DFT results

r²SCAN+rVV10 gives one H2O molecule in FSG (SiOF) with 7 at.% F (modeled as Si₃₆F₈O₆₈) (at the bottleneck of one simulation cell, within a ring of 11 Si and 11 O, centered 1.96 Å from the nearest atom of the unperturbed glass, shortest contact H···O 2.30 Å) (remark: not checked against measurements; the glass is a bond-switching model) an activation energy for permeation, from the gas phase to the top of the easiest path through the glass of -0.09 eV, a diffusion barrier (highest point on the lowest-barrier path through the glass, relative to the lowest-energy site) of 0.42 eV and a ZPVE contribution to the permeation energy barrier of 0.09 eV.

rev-vdW-DF2 on r²SCAN+rVV10 geometries predicts that one CH4 molecule in densified amorphous SiO2 (at one cell's bottleneck, in a ring of 8 Si and 8 O atoms, centred 1.65 Å from the nearest atom of the undisturbed glass, closest contact H to O 1.94 Å) (remark: not checked against measurements; the glass is a bond-switching model) has an activation energy for permeation, from the gas phase to the top of the easiest path through the glass of 2.75 eV and a diffusion barrier (highest point on the lowest-barrier path through the glass, relative to the lowest-energy site) of 2.78 eV.